Calculated properties

With r2SCAN+rVV10, we obtain for a normal Si–N bond near the interface of Si₃N₄ with the polar faces of Al₀.₂₅Ga₀.₇₅N (1.1 Å into the amorphous Si3N4 from interface 2, the N face, (000-1), of Al0.25Ga0.75N against Si3N4, total charge 0, reaction: Si-N + H2O → Si-OH + H-N) (remark: one path at one site in one model; the bonds that change differ from those named; an end point may not be fully relaxed; may include a change elsewhere in the stack; the path dips below its end; not checked against measurements) an energy of the final state relative to the neutral site alone and H2O in the gas of -0.43 eV.